First-principles data

Calculations on NaCl-type CdS (biaxial ε∥ = +3.6%, (111) plane) with HSE06 yield a computed smallest direct gap of 2.079 eV, an energy relative to the unstrained cell of 20.24 meV/atom and a mean in-plane stress, positive in tension of 4.460 GPa. Experimentally, unstrained CdS (wurtzite, P63mc) has a band gap of 2.5 eV.
Calculations on monoclinic C2H2Cl4 (P21/c) (under 1 GPa pressure) with HSE06+D3(BJ) yield a computed smallest direct gap of 6.648 eV.
With HSE06, we obtain for rhombohedral AsI6InK2 (R3) a computed smallest direct gap of 0.993 eV and a hole mass (harmonic mean over directions) of 0.115 m_e.
Calculations on tetragonal LaOScSe2 (P4/nmm) with MGGAC yield a computed smallest direct gap of 0.512 eV.
With RS-DDH, we obtain for C20H12F2N4O4 (C2/c) a computed smallest direct gap of 3.678 eV.
Calculations on orthorhombic Cl6NS2Sb (Immm) with r2SCAN yield a computed smallest direct gap of 2.197 eV.
Calculations on K2NiF4-type Ca2GeO4 (under uniaxial strain of +0.5% in the [110] direction) with HSE06 yield a computed smallest direct gap of 5.607 eV, an energy relative to the unstrained cell of 0.161 meV/atom and a uniaxial stress, positive in tension of 1.107 GPa.
Calculations on orthorhombic BrClPb (Cmmm) with HSE06@PBE yield a computed smallest direct gap of 3.572 eV.